Calculated properties

trigonal LaLuCu<sub>2</sub>O<sub>4</sub> (P-3m1) was studied in DSH, where its theoretical smallest direct gap equals 4.895 eV.
hexagonal LaAgO<sub>2</sub> (P6<sub>3</sub>/mmc) was studied in HSEsol, where its theoretical smallest direct gap equals 4.165 eV.